DFT results

| compound | space group | system | functional | remark | result |
|---|---|---|---|---|---|
| reduced-density amorphous InGaZnO4 (ρ = 5.24 g cm⁻³) | - | O atom (bonded to 2 In and 2 Ga; to 1 In and 2 Ga without the defect; 3.04 Å from the defect) at an O vacancy holding two H (charge +2; as one H on metal and a hydroxyl; the missing O was bonded to 2 Ga and 2 Zn; nearest metals Ga at 1.8 Å, Ga at 1.9 Å, Zn at 2.6 Å, Zn at 3.4 Å and Zn at 3.6 Å) | r²SCAN | not checked against measurements; a learned potential made the glass; includes a lasting rearrangement of the glass; without the cell's charged background, about 0.2 eV higher per unit of positive charge; with the core hole its sign may differ | initial-state O 1s core-level binding energy shift relative to the O average in the defect-free film 0.40 eV; initial-state oxygen 1s core-electron binding energy minus that of the same atom without the defect 0.21 eV |
| orthorhombic niobium nickel telluride NbNiTe5 | Cmcm | r2SCAN structure, axes a < b < c | r2SCAN + spin-orbit coupling | without dispersion, so weakly bound layers or chains may lie too far apart | areal ballistic conductance for transport normal to the (111) plane 0.261 ×10¹⁵ S/m² |
| L21 Cu2HfAl | - | r2SCAN structure | HSE | - | ρ₀λ product (constant mean free path approximation) 11.9 ×10⁻¹⁶ Ω m² |
| O vacancy capturing one H in amorphous In-Ga-O (In:Ga = 2:1) | - | charge +1, with H bonded to Ga at 1.83 Å, In at 1.84 Å, and 2.66 Å from the nearest O | r²SCAN | a learned potential made the glass; this method's wavenumbers just missed their lab check | ω_max of H (harmonic) 1496 cm-1; net charge on H by Bader partitioning -0.45 e |
| amorphous In-Ga-Zn oxide (In:Ga:Zn = 10:1:1) | - | Zn atom (bonded to 4 O at 1.97 to 2.06 Å), defect-free, quenched sample 2 | r²SCAN | such values missed their lab check; a learned potential made the glass | ⁶⁷Zn NMR quadrupolar coupling parameter C_Q -5.7 MHz; asymmetry parameter of the nuclear quadrupole interaction 0.54 |
| *CH3C(CH)CHC(CH2)CH3 → *CH3C(C)CHC(CH2)CH3 + *H over Ru(0001) | - | - | RPBE//rev-vdW-DF2 | - | E_TS − E_IS, with the adsorbed reactant as initial state 0.20 eV |
| wurtzite GaN alloyed with Sc at 16.7% of the cation sites | - | (0001) film at +1% biaxial strain, one quasi-random Ga40Sc8N48 cell, single domain | GGA-PBEsol | not checked against measurements | stress-form piezoelectric constant (e33) 1.40 C m⁻²; stress-form piezoelectric constant (e31) -0.41 C m⁻²; stress-form piezoelectric constant (e15) -0.22 C m⁻²; effective thin-film piezoelectric coefficient e31,f -0.95 C m⁻² |
| CCCC on the (321) surface of molybdenum | - | - | r2SCAN+rVV10//rev-vdW-DF2 | the same calculation in rev-vdW-DF2 missed its lab check | E_f (vs. CH4(g), H2(g)) 4.87 eV |
| surface of dried amorphous SiO2, with exposed Si atoms under strain and 1.4 free OH per square nanometre | - | C atom (bonded to 3 H and O) of intact adsorbed MeOH, coverage 0.69 per nm² | r2SCAN ΔSCF on r2SCAN+rVV10 geometries | not checked against measurements; one small patch, and a learned potential made the glass; the surface is metastable, as it has a lower form | binding-energy shift of the C 1s XPS peak relative to C attached to 3 H and one O in gaseous methyl alcohol 1.25 eV; initial-state part of the C 1s shift (relative to C bonded to 3 H and O in gaseous MeOH) 2.21 eV; final-state (screening) part of the C 1s shift (relative to C bonded to 3 H and O in gaseous MeOH) -0.96 eV |
| orthorhombic intermetallic BaIrIn2 | Cmcm | r2SCAN structure, axes a < c < b | HSE | - | areal ballistic conductance for transport normal to the (001) plane 0.374 ×10¹⁵ S/m²; areal ballistic conductance for transport normal to the (100) plane 0.422 ×10¹⁵ S/m²; areal ballistic conductance for transport normal to the (010) plane 0.239 ×10¹⁵ S/m²; areal ballistic conductance for transport normal to the (110) plane 0.407 ×10¹⁵ S/m²; areal ballistic conductance for transport normal to the (101) plane 0.414 ×10¹⁵ S/m²; areal ballistic conductance for transport normal to the (011) plane 0.356 ×10¹⁵ S/m² |
| In in place of one Ir atom 0.8 Å below the Si-terminated IrSi(011) surface | - | axes b < a < c, In relaxes off the site | r2SCAN+rVV10 on rescaled rev-vdW-DF2 geometries | the same calculation in rev-vdW-DF2 missed its lab check on pure metals; reference state: a whole plane shifted sideways, so it may depend on the slab's size | energy of segregation from the corresponding site 3.5 Å deep to this site (negative if favorable) -1.19 eV |
| atomic N adsorbed on β-Si3N4(0001) with 6.0 NH2 and 6.0 NH per nm² | - | coverage 0.67 per nm² | RPBE-D3//r2SCAN+rVV10 | not checked against measurements; at best metastable, as a reacted form is lower in r2SCAN+rVV10; a bond of the surface opens | binding energy to the surface (negative if bound) -1.55 eV; energy of adsorption from half an isolated N2 molecule 3.51 eV |
| wurtzite GaN | P63mc | O on N's site next to Sn on Ga's site, charge 0, atom: O with 3 Ga at 1.89 to 1.91 Å, part of the defect | PBEsol ΔSCF on r2SCAN geometries | such values missed their lab check | O 1s binding energy minus that of oxygen substituting for nitrogen in charge state +1 -1.87 eV |
| gas-phase reaction CuCl + CH3OH → Cu(CH3O) + HCl | - | - | collision-limit rate theory on PBE0-D3(BJ)//ωB97X-D3(BJ) | the same calculation in ωB97M-V missed its lab check on rates; no saddle was found, and the real rate may be far lower; the pair may be trapped as a complex | log10 of an upper limit on the rate constant (cm³ molecule⁻¹ s⁻¹) at 100 °C in the high-pressure limit -27.8; log10 of an upper limit on the rate constant (cm³ molecule⁻¹ s⁻¹) at 200 °C in the high-pressure limit -23.8; log10 of an upper limit on the rate constant (cm³ molecule⁻¹ s⁻¹) at 300 °C in the high-pressure limit -21.3; log10 of an upper limit on the rate constant (cm³ molecule⁻¹ s⁻¹) at 400 °C in the high-pressure limit -19.4 |
| Mn substituting for Al at the (211) twin boundary in θ-CuAl2 | - | 1.36 solute atoms per nm² | LDA + Landauer transport | the same calculation in r2SCAN missed its lab check on pure metals' clean boundaries; may include another fault beside the boundary; what a magnetic solute adds depends strongly on the functional; may not be converged | ΔRA relative to the clean boundary 0.13 fΩ m²; AR 0.980 fΩ m²; average probability of electron reflection 49.5 %; areal Landauer conductance 0.5051 ×10¹⁵ S/m² |
| tetragonal rutile SnO2 | - | C_O, charge +2, atom: O with 1 C at 1.28 Å and 2 Sn at 2.14 to 2.43 Å, 1.3 Å from the defect | r2SCAN ΔSCF | such values missed their lab check | ΔBE(O 1s) vs. defect-free bulk 2.87 eV; initial-state term of ΔE_B(O 1s) (defective minus perfect crystal) 2.58 eV; final-state contribution to the O 1s core-level shift relative to the perfect crystal 0.29 eV |
| reaction Ni(CH3C(CH2)CH3)Cl* → NiCl* + CH3C(CH2)CH3* on Al/Ni-terminated NiAl(110) | - | - | rev-vdW-DF2 | this method puts whole depositions too far uphill | reaction energy at infinite separation of the adsorbed species 0.75 eV |
| non-crystalline In–Ga–Zn oxide with [In]:[Ga]:[Zn] = 1:3:2 | - | In atom (bonded to 5 O at 2.08 to 2.18 Å), defect-free, quenched sample 1 | HSE06 on r2SCAN geometries | such values missed their lab check, which had only other elements; a learned potential made the glass | ¹¹⁵In C_Q 162 MHz |
| non-crystalline In–Ga–Zn oxide with [In]:[Ga]:[Zn] = 1:2:1 | - | O atom (bonded to 2 In and 1 Ga; 3.81 Å from the defect) (the lower in coupling of 2 such) at an O vacancy holding two H (charge 0; as two H on metals; the missing O was bonded to 3 In; nearest metals In at 2.1 Å, In at 2.1 Å, In at 2.1 Å, Ga at 3.2 Å and Zn at 3.7 Å) | LAK on r2SCAN geometries | such values missed their lab check; a learned potential made the glass | C_Q (e²qQ/h) of ¹⁷O 3.85 MHz |
| fluorinated w-ZnO(10-10) (11.9 F/nm²) | - | reaction Zn* + F* + Si(CH3)3(OCH3)(g) → Zn(OCH3)* + SiF(CH3)3(g) at a top Zn atom (originally bonded to 4 F and 1 O), 1.34 nm² cell | rev-vdW-DF2//r2SCAN+rVV10 | not checked against measurements; the surface is metastable, as it has a lower form | energy of reaction for ligand uptake -0.59 eV |
| Al-substituted HfO2 in the monoclinic P21/c structure (12.5% of cation sites, filled layer by layer in adjacent planes normal to the polar phase's c axis) with charge-balancing vacancies on 3.12% of the O sublattice | - | stress-free, Hf28Al4O62 cell | GGA-PBEsol | not checked against measurements | pseudocubic short-axis length 5.080 angstrom; second-longest pseudocubic lattice parameter 5.104 angstrom; longest edge of the pseudocubic cell 5.287 angstrom |
| cubic ordered Si0.5Ge0.5 | F-43m | Si knock-on, bonded to 4 Ge, 144-atom cell at 0 K, kicked along [-1 1 0.2], 43° from pointing at a bonded neighbour, on a line that passes 0.5 Å from the Si atom 3.9 Å ahead | r2SCAN molecular dynamics | - | peak displacement of the struck atom (6.91 eV recoil) 2.33 angstrom; peak displacement of the struck atom (8.29 eV recoil) 2.66 angstrom; peak displacement of the struck atom (9.95 eV recoil) 3.05 angstrom; peak displacement of the struck atom (10.9 eV recoil) 3.34 angstrom; peak displacement of the struck atom (11.9 eV recoil) 5.02 angstrom |
| a free-standing (001) film of 10 cation layers cut from rutile (P42/mnm) TiO2 | - | 2×2 cell, with 2 NH3 taken up on each face per 84 Å² cell | one-shot HSE06 on r2SCAN+rVV10 orbitals and geometries | not checked against measurements; sensitive to the arrangement of H; one-shot gaps come out too wide in this compound; the k-mesh can miss a band edge | average electron affinity (EA) of the top and bottom surfaces 2.25 eV; calculated band gap E_g (counting any surface states) 4.03 eV |
| W/o-Hf0.5Zr0.5O2/W stack in short circuit ((001)-oriented Pca2_1 film, (110)-oriented metal) | - | 8 cation planes thick, ordered alloy, bcc W strained to fit the film, abrupt single-domain model, polarization counted from cubic fluorite, with 1/6 O removed for each outermost cation at its top interface, polarized away from the top interface | r2SCAN+rVV10 | the same calculation in HSE06 missed its lab check | n-type SBH (polarization away from the interface) 1.57 eV; electron injection barrier at the electrode to which the polarization points 1.91 eV; depth of the valence-band maximum below the electrode Fermi level (P away from the interface) 3.05 eV; depth of the valence-band maximum below the electrode Fermi level (P toward the interface) 2.71 eV |